DFT results

the Nb-W-Mo compound Nb<sub>2</sub>WMo [P2/m] was studied in PET-OMat-S (machine-learned potential), where its formation energy per atom equals -0.04 eV/atom.

Within r²SCAN, Sr<sub>2</sub>HfZrO<sub>6</sub> (strontium hafnium zirconium oxide) [P4/mmm] (remark: doubtful) is found to have a hole effective mass (harmonic mean over directions) of 1.299 m_e.

GaAlSe<sub>3</sub> (gallium aluminum selenide) [R-3] was studied in PBEsol, where its G<sub>H</sub> equals 26.34 GPa, its modulus of elasticity (Hill average) equals 70.86 GPa, its elastic tensor component C<sub>11</sub> equals 128.5 GPa, its elastic tensor component C<sub>12</sub> equals 62.72 GPa, its elastic tensor component C<sub>13</sub> equals 44.10 GPa and its elastic tensor component C<sub>33</sub> equals 129.4 GPa.

CrMoN<sub>2</sub> (chromium molybdenum nitride) [P6<sub>3</sub>/mmc] (P-3m1 site ordering, fraction of unlike pairs = 25%) was studied in MACE-MPA-0 (machine-learned potential), where its energy relative to the P3m1 ordering with 12% unlike pairs equals 5.331 meV per atom.

Within LDA, Cd<sub>3</sub>ZnS<sub>4</sub> (cadmium zinc sulfide) [P3m1] is found to have a hole effective mass (harmonic mean over directions) of 0.334 m_e.

Within PBEsol, CuMn<sub>2</sub>BiSe<sub>4</sub> (copper manganese bismuth selenide) [Cm] ([010] axis strained by +2%, remaining dimensions unchanged) is found to have an average nearest-neighbor distance ⟨d<sub>NN</sub>⟩ of 2.470 Å, a shortest Cu–neighbor distance in the first coordination shell of 2.415 Å and a d<sub>max</sub> from Cu to its first coordination shell of 2.442 Å.

CdBi<sub>4</sub>Te<sub>7</sub> (cadmium bismuth telluride) [P-3m1] was studied in rev-vdW-DF2, where its B<sub>0</sub> equals 34 GPa.

Within optB86b-vdW, Cu<sub>6</sub>B<sub>2</sub>C<sub>3</sub>O<sub>3</sub> [Pmm2] (remark: doubtful: it includes the strain energy of another functional's geometry) is found to have a formation energy per atom of 0.09 eV/atom.

Cd4SSe2Te [Pmm2] was studied in PET-OMAD-S+D3(BJ) (machine-learned potential), where its B<sub>0</sub> equals 55 GPa.

Within r²SCAN, hcp Rh [P63/mmc] (at 6 GPa) is found to have a lattice parameter along the a axis of 2.688 Å, a lattice constant c of 4.327 Å, a mass per unit volume of 12.62 g/cm³, an average nearest-neighbor distance ⟨d<sub>NN</sub>⟩ of 2.662 Å, a shortest Rh–neighbor distance in the first coordination shell of 2.662 Å and a d<sub>max</sub> from Rh to its first coordination shell of 2.688 Å. When Rh (fcc, Fm-3m) at ambient pressure is measured, the density is 12.4 g/cm³ (298 K).

CaZrNi<sub>6</sub>B (calcium zirconium nickel boride) [P4mm] was studied in PBEsol, where its average DOS within approximately ±0.2 eV of the Fermi level equals 0.415 states/eV per atom.

Within PET-OMat-S (machine-learned potential), In<sub>3</sub>P<sub>2</sub>Sb [P3m1] is found to have a B<sub>0</sub> of 46 GPa.

VWGe<sub>2</sub>Si<sub>2</sub> [Amm2] was studied in LDA (remark: doubtful: it includes the strain energy of another functional's geometry), where its formation energy per atom equals -0.28 eV/atom.

B2 ZrRh was studied in LDA, where its average DOS within approximately ±0.2 eV of the Fermi level equals 0.885 states/eV per atom and its average Fermi velocity equals 5.729 10⁵ m/s.

the Sc-Fe-Mn-Sn compound ScFe<sub>3</sub>Mn<sub>3</sub>Sn<sub>6</sub> [P6mm] was studied in PBE (remark: doubtful: the average over energy may be far from the value at the Fermi level itself, and can even change the other way), where its average DOS within approximately ±0.4 eV of the Fermi level equals 0.693 states/eV per atom.

Within r²SCAN, NiIr2 [Immm] is found to have an average DOS within approximately ±0.2 eV of the Fermi level of 1.074 states/eV per atom and an average Fermi velocity of 3.770 10⁵ m/s.

Within revPBE, Cd<sub>4</sub>Se<sub>3</sub>Te [P3m1] (biaxially strained by -1.2% in the (0001) plane) (remark: doubtful: the gap is so narrow that the bands may be crossed or inverted) is found to have a computed band gap E<sub>g</sub> of 0.11 eV.

Within r2SCAN+rVV10, TaTiSiGe [Pm] is found to have an average DOS within approximately ±0.2 eV of the Fermi level of 0.486 states/eV per atom.

the Ni-Cu compound NiCu<sub>4</sub> [C2/m] (biaxially strained by -3% in the (001) plane) was studied in PBE, where its d<sub>max</sub> from Ni to its first coordination shell equals 2.565 Å and its strain perpendicular to the (001) plane equals 3.526 %.

SiO2 [C2221] was studied in HSE06@PBE, where its computed band gap E<sub>g</sub> equals 7.54 eV. Experimentally, SiO2 (quartz, P3121) has a band gap of 9.0 eV (approximate).

zinc-blende AlP [F-43m] (-1.6% biaxial strain in the (001) plane) was studied in PBE+D3(BJ), where its lowest ω<sub>opt</sub>(Γ) (< 0 if imaginary) equals 453.3 1/cm.

B<sub>2</sub>PN [P-4m2] ((001) biaxial strain, ε<sub>∥</sub> = -2.4%, ε<sub>⊥</sub> = 0) was studied in PBE+D3 (remark: without LO-TO splitting), where its highest optical phonon frequency at Γ equals 955 1/cm.

MgHgF<sub>3</sub> (magnesium mercury fluoride) [Pm-3m] was studied in r²SCAN, where its volume per atom equals 12.7 Å³ per atom.

Within r²SCAN, WTi<sub>3</sub>Si<sub>4</sub> (tungsten titanium silicide) [Pmm2] (-1% [001] uniaxial strain) is found to have a volume per atom of 14.7 Å³ per atom.